Relaxed structures from a DFT study of the etch step (*Ge)GeF3 + F(g) → *Ge• + GeF4(g) (F• breaking the last Ge-Ge back bond; once the site has reacted with 2 HF) on Ge(111), with one H on each top Ge atom

They can include metastable forms and reference structures, such as a clean host or a free molecule. Learned potentials proposed many of the starting structures, and made any amorphous part.

A slab (F3Ge54H19), relaxed in r2SCAN+rVV10 with the first 27 atoms held:
76
Lattice="11.9997 0 0 -5.9999 10.3921 0 0 0 25" pbc="T T F"
H 0 0 6
H 4 0 6
H 8 0 6
H -2 3.464 6
H 2 3.464 6
H 6 3.464 6
H -4 6.928 6
H 0 6.928 6
H 4 6.928 6
Ge 0 0 7.541
Ge 4 0 7.541
Ge 8 0 7.541
Ge -2 3.464 7.541
Ge 2 3.464 7.541
Ge 6 3.464 7.541
Ge -4 6.928 7.541
Ge 0 6.928 7.541
Ge 4 6.928 7.541
Ge 0 2.309 8.358
Ge 4 2.309 8.358
Ge 8 2.309 8.358
Ge -2 5.773 8.358
Ge 2 5.773 8.358
Ge 6 5.773 8.358
Ge -4 9.237 8.358
Ge 0 9.237 8.358
Ge 4 9.237 8.358
Ge 0.014 2.313 10.792
Ge 4.008 2.289 10.776
Ge 8.015 2.315 10.793
Ge 6.001 5.749 10.811
Ge -1.988 5.771 10.796
Ge 2.009 5.778 10.792
Ge -4.041 9.209 10.833
Ge 3.979 9.244 10.803
Ge -0.036 9.255 10.759
Ge 1.949 8.11 11.54
Ge 2.012 1.145 11.598
Ge 6.018 1.155 11.594
Ge 10.018 1.163 11.613
Ge 0.019 4.621 11.614
Ge 4.003 4.584 11.596
Ge 8.018 4.62 11.631
Ge -2.002 8.08 11.606
Ge 5.929 8.04 11.71
Ge 1.977 8.166 13.944
Ge 2.09 1.202 14.024
Ge 6.072 1.153 14.023
Ge 10.052 1.18 14.05
Ge 4.085 4.488 14.022
Ge -1.885 8.096 14.036
Ge 0.058 4.632 14.054
Ge 8.045 4.632 14.075
H 3.313 7.481 14.2
Ge 6.18 8.191 14.212
H 4.139 5.959 14.446
Ge 4.072 0.014 14.818
Ge 8.058 0.017 14.822
Ge -1.944 3.486 14.842
Ge 2.055 3.483 14.849
Ge 0.101 6.937 14.835
Ge 0.101 0.139 14.873
Ge 6.083 3.418 14.859
Ge -3.83 6.937 14.879
Ge 4.972 7.343 16.204
H 4.062 0.016 16.358
H 0.106 0.22 16.403
H 6.063 3.316 16.386
H 2.056 3.45 16.386
H -1.942 3.47 16.382
H -3.789 6.928 16.415
H 0.102 6.971 16.371
H 2.031 10.365 16.357
F 3.292 7.272 16.636
F 5.525 5.783 16.737
F 5.571 8.343 17.487

A slab (F3Ge54H19), relaxed in r2SCAN+rVV10 with the first 27 atoms held:
76
Lattice="11.9997 0 0 -5.9999 10.3921 0 0 0 25" pbc="T T F"
H 0 0 6
H 4 0 6
H 8 0 6
H -2 3.464 6
H 2 3.464 6
H 6 3.464 6
H -4 6.928 6
H 0 6.928 6
H 4 6.928 6
Ge 0 0 7.541
Ge 4 0 7.541
Ge 8 0 7.541
Ge -2 3.464 7.541
Ge 2 3.464 7.541
Ge 6 3.464 7.541
Ge -4 6.928 7.541
Ge 0 6.928 7.541
Ge 4 6.928 7.541
Ge 0 2.309 8.358
Ge 4 2.309 8.358
Ge 8 2.309 8.358
Ge -2 5.773 8.358
Ge 2 5.773 8.358
Ge 6 5.773 8.358
Ge -4 9.237 8.358
Ge 0 9.237 8.358
Ge 4 9.237 8.358
Ge 0.005 2.316 10.796
Ge 3.997 2.259 10.758
Ge 8.014 2.316 10.793
Ge 5.995 5.745 10.802
Ge -1.987 5.78 10.792
Ge 2.011 5.774 10.792
Ge -4.042 9.21 10.834
Ge -0.006 9.25 10.777
Ge 3.984 9.248 10.812
Ge 4 4.548 11.535
Ge 1.997 1.145 11.607
Ge 6.014 1.164 11.595
Ge 10.012 1.165 11.633
Ge 0.015 4.627 11.614
Ge 8.02 4.625 11.612
Ge -1.995 8.093 11.597
Ge 1.98 8.094 11.599
Ge 5.93 8.035 11.711
Ge 4.066 4.553 13.937
Ge 2.072 1.241 14.037
Ge 6.035 1.216 14.023
Ge 8.055 4.647 14.049
Ge -1.912 8.133 14.023
Ge 1.927 8.215 14.025
Ge 10.035 1.179 14.079
Ge 0.044 4.655 14.055
H 4.14 6.056 14.173
Ge 6.185 8.175 14.213
H 3.223 7.525 14.466
Ge 4.051 0.049 14.819
Ge -1.948 3.493 14.844
Ge 2.065 3.541 14.837
Ge 6.049 3.504 14.821
Ge 0.042 6.959 14.849
Ge 0.096 0.133 14.881
Ge 8 0.088 14.86
Ge -3.825 6.939 14.872
Ge 4.833 7.548 16.196
H 4.05 0.035 16.359
H 7.905 0.113 16.387
H 0.115 0.167 16.418
H -1.959 3.5 16.384
H 2.099 3.519 16.372
H 5.998 3.498 16.357
H -3.745 6.9 16.402
H 0.018 6.973 16.386
F 3.9 6.144 16.613
F 3.792 8.827 16.745
F 5.999 7.52 17.479

A slab (F3Ge54H19), relaxed in r2SCAN+rVV10 with the first 27 atoms held:
76
Lattice="11.9997 0 0 -5.9999 10.3921 0 0 0 27.5" pbc="T T F"
H 0 0 6
H 4 0 6
H 8 0 6
H -2 3.464 6
H 2 3.464 6
H 6 3.464 6
H -4 6.928 6
H 0 6.928 6
H 4 6.928 6
Ge 0 0 7.541
Ge 4 0 7.541
Ge 8 0 7.541
Ge -2 3.464 7.541
Ge 2 3.464 7.541
Ge 6 3.464 7.541
Ge -4 6.928 7.541
Ge 0 6.928 7.541
Ge 4 6.928 7.541
Ge 0 2.309 8.358
Ge 4 2.309 8.358
Ge 8 2.309 8.358
Ge -2 5.773 8.358
Ge 2 5.773 8.358
Ge 6 5.773 8.358
Ge -4 9.237 8.358
Ge 0 9.237 8.358
Ge 4 9.237 8.358
Ge 0.005 2.317 10.796
Ge 3.998 2.259 10.758
Ge 8.015 2.316 10.793
Ge 5.996 5.745 10.803
Ge -1.986 5.781 10.792
Ge 2.012 5.774 10.792
Ge -4.041 9.21 10.833
Ge -0.006 9.249 10.777
Ge 3.985 9.248 10.812
Ge 4.001 4.548 11.535
Ge 1.998 1.145 11.606
Ge 6.014 1.164 11.594
Ge 10.013 1.165 11.633
Ge 0.015 4.628 11.613
Ge 8.02 4.625 11.612
Ge -1.995 8.093 11.597
Ge 1.982 8.094 11.6
Ge 5.931 8.036 11.709
Ge 4.068 4.554 13.937
Ge 2.073 1.244 14.036
Ge 6.037 1.215 14.022
Ge 8.055 4.646 14.049
Ge -1.912 8.133 14.023
Ge 1.929 8.213 14.026
Ge 10.036 1.179 14.078
Ge 0.044 4.656 14.053
H 4.149 6.057 14.172
Ge 6.187 8.178 14.21
H 3.226 7.525 14.471
Ge 4.053 0.05 14.818
Ge -1.948 3.493 14.843
Ge 2.065 3.545 14.836
Ge 6.05 3.502 14.821
Ge 0.042 6.959 14.848
Ge 0.098 0.136 14.88
Ge 8.002 0.087 14.86
Ge -3.825 6.939 14.871
Ge 4.841 7.552 16.196
H 4.051 0.035 16.357
H 7.908 0.115 16.387
H 0.113 0.168 16.417
H -1.958 3.5 16.382
H 2.098 3.523 16.371
H 5.999 3.495 16.357
H -3.745 6.9 16.401
H 0.018 6.972 16.385
F 3.929 6.135 16.617
F 3.785 8.817 16.748
F 6.011 7.544 17.476

A slab (F4Ge54H19), relaxed in r2SCAN+rVV10 with the first 27 atoms held:
77
Lattice="11.9997 0 0 -5.9999 10.3921 0 0 0 27.5" pbc="T T F"
H 0 0 6
H 4 0 6
H 8 0 6
H -2 3.464 6
H 2 3.464 6
H 6 3.464 6
H -4 6.928 6
H 0 6.928 6
H 4 6.928 6
Ge 0 0 7.541
Ge 4 0 7.541
Ge 8 0 7.541
Ge -2 3.464 7.541
Ge 2 3.464 7.541
Ge 6 3.464 7.541
Ge -4 6.928 7.541
Ge 0 6.928 7.541
Ge 4 6.928 7.541
Ge 0 2.309 8.358
Ge 4 2.309 8.358
Ge 8 2.309 8.358
Ge -2 5.773 8.358
Ge 2 5.773 8.358
Ge 6 5.773 8.358
Ge -4 9.237 8.358
Ge 0 9.237 8.358
Ge 4 9.237 8.358
Ge 0.016 2.305 10.792
Ge 4.01 2.283 10.761
Ge 8.027 2.313 10.789
Ge -1.984 5.769 10.792
Ge 2.021 5.774 10.792
Ge 6.006 5.761 10.81
Ge -4.041 9.203 10.825
Ge -0.011 9.245 10.758
Ge 4.004 9.23 10.809
Ge 2.006 1.148 11.612
Ge 6.009 1.162 11.589
Ge 10.008 1.159 11.648
Ge 0.013 4.626 11.627
Ge 4.002 4.574 11.597
Ge 8.008 4.625 11.648
Ge -2.004 8.092 11.612
Ge 1.958 8.109 11.592
Ge 5.941 8.048 11.77
Ge 2.066 1.192 14.033
Ge 6.078 1.183 14.001
Ge 4.077 4.517 14.013
Ge -1.907 8.097 14.031
Ge 1.973 8.178 14.005
Ge 10.068 1.16 14.088
Ge 0.062 4.634 14.063
Ge 8.057 4.651 14.089
H 4.101 6.007 14.33
H 3.283 7.464 14.297
Ge 6.077 8.109 14.273
Ge 4.07 0.034 14.796
Ge -1.95 3.484 14.846
Ge 2.057 3.486 14.847
Ge 0.067 6.951 14.845
Ge 8.031 0.047 14.858
Ge 0.097 0.075 14.888
Ge 6.064 3.458 14.861
Ge -3.875 6.968 14.888
H 4.069 0.033 16.335
F 5.767 5.839 16.334
F 3.925 8.974 16.316
H 7.893 0.099 16.379
H 0.148 0.199 16.414
H 6.038 3.314 16.382
H -1.942 3.488 16.384
H 2.058 3.462 16.381
H -3.736 6.949 16.414
H 0.046 6.967 16.379
Ge 4.852 7.41 16.351
F 3.381 6.55 16.716
F 5.755 7.948 17.725

A slab (Ge53H19, net moment 1 μB), relaxed in r2SCAN+rVV10 with the first 27 atoms held:
72
Lattice="11.9997 0 0 -5.9999 10.3921 0 0 0 27.5" pbc="T T F"
H 0 0 6
H 4 0 6
H 8 0 6
H -2 3.464 6
H 2 3.464 6
H 6 3.464 6
H -4 6.928 6
H 0 6.928 6
H 4 6.928 6
Ge 0 0 7.541
Ge 4 0 7.541
Ge 8 0 7.541
Ge -2 3.464 7.541
Ge 2 3.464 7.541
Ge 6 3.464 7.541
Ge -4 6.928 7.541
Ge 0 6.928 7.541
Ge 4 6.928 7.541
Ge 0 2.309 8.358
Ge 4 2.309 8.358
Ge 8 2.309 8.358
Ge -2 5.773 8.358
Ge 2 5.773 8.358
Ge 6 5.773 8.358
Ge -4 9.237 8.358
Ge 0 9.237 8.358
Ge 4 9.237 8.358
Ge 0 2.31 10.794
Ge 3.999 2.309 10.791
Ge 8.002 2.309 10.793
Ge -1.998 5.771 10.794
Ge 2.006 5.775 10.799
Ge 6.004 5.775 10.794
Ge -4 9.235 10.797
Ge 0.001 9.234 10.791
Ge 4.006 9.238 10.794
Ge 1.999 1.152 11.611
Ge 6 1.151 11.599
Ge 10.002 1.154 11.613
Ge 0.007 4.619 11.611
Ge 4.009 4.615 11.612
Ge 8.003 4.616 11.613
Ge -2.001 8.079 11.611
Ge 2.006 8.087 11.611
Ge 5.994 8.076 11.633
Ge 1.995 1.148 14.048
Ge 5.996 1.146 14.033
Ge 4.039 4.529 14.044
Ge -2.005 8.074 14.048
Ge 1.948 8.152 14.045
Ge 10.004 1.162 14.052
Ge 0.017 4.625 14.05
Ge 8.012 4.611 14.053
Ge 5.982 8.067 14.071
H 4.129 5.962 14.591
H 3.234 7.513 14.592
Ge 7.986 0.039 14.832
Ge 6.031 3.422 14.833
Ge -1.98 3.47 14.834
Ge 2.007 3.456 14.84
Ge 0 6.931 14.838
Ge 7.986 6.919 14.838
Ge -2.004 10.384 14.826
Ge 5.991 10.377 14.838
H 0.007 0.021 16.38
H 7.976 0.039 16.373
H 2.004 3.447 16.381
H 6.028 3.409 16.374
H -1.98 3.467 16.376
H -3.971 6.912 16.379
H -0.006 6.929 16.379
H -1.99 10.389 16.368

A slab (Ge53H19), relaxed in r2SCAN+rVV10 with the first 27 atoms held:
72
Lattice="11.9997 0 0 -5.9999 10.3921 0 0 0 27.5" pbc="T T F"
H 0 0 6
H 4 0 6
H 8 0 6
H -2 3.464 6
H 2 3.464 6
H 6 3.464 6
H -4 6.928 6
H 0 6.928 6
H 4 6.928 6
Ge 0 0 7.541
Ge 4 0 7.541
Ge 8 0 7.541
Ge -2 3.464 7.541
Ge 2 3.464 7.541
Ge 6 3.464 7.541
Ge -4 6.928 7.541
Ge 0 6.928 7.541
Ge 4 6.928 7.541
Ge 0 2.309 8.358
Ge 4 2.309 8.358
Ge 8 2.309 8.358
Ge -2 5.773 8.358
Ge 2 5.773 8.358
Ge 6 5.773 8.358
Ge -4 9.237 8.358
Ge 0 9.237 8.358
Ge 4 9.237 8.358
Ge -0.003 2.313 10.794
Ge 4.001 2.304 10.789
Ge 8.003 2.311 10.791
Ge -1.998 5.769 10.793
Ge 2.013 5.773 10.797
Ge 6.014 5.79 10.79
Ge -4.005 9.238 10.796
Ge 0.011 9.23 10.789
Ge 4.015 9.231 10.797
Ge 6 1.149 11.599
Ge 1.993 1.158 11.62
Ge 9.998 1.151 11.612
Ge 0.009 4.624 11.612
Ge 4.019 4.617 11.606
Ge 7.999 4.621 11.62
Ge -2.006 8.086 11.606
Ge 2.01 8.083 11.622
Ge 5.993 8.081 11.687
Ge 5.998 1.139 14.03
Ge 4.079 4.581 14.035
Ge -2.033 8.083 14.037
Ge 1.992 1.164 14.057
Ge 10.009 1.155 14.05
Ge 0.017 4.635 14.051
Ge 8.03 4.623 14.06
Ge 5.866 7.994 14.127
Ge 1.927 8.131 14.055
H 4.352 6.066 14.49
H 3.169 7.444 14.627
Ge 3.987 0 14.829
Ge 7.988 0.028 14.83
Ge 6.043 3.422 14.821
Ge -1.972 3.465 14.833
Ge 2.027 3.504 14.842
Ge -0.043 6.944 14.836
Ge 7.947 6.944 14.829
Ge 5.979 10.349 14.842
H -0.014 0.043 16.382
H 7.972 0.037 16.371
H 6.026 3.415 16.363
H -1.97 3.459 16.375
H 2.02 3.493 16.383
H -3.962 6.92 16.369
H -0.052 6.939 16.377
H -1.992 10.39 16.37
